Simulation summary

According to r2SCAN, rhombohedral Rb1 Se2 Yb1 (R$\bar{3}$m) has a calculated band gap E$_g$ of 0.0 eV.
At the r²SCAN+rVV10 level, monoclinic Au1 I6 Nb1 (C2/c) shows a formation enthalpy of -0.4 eV per atom.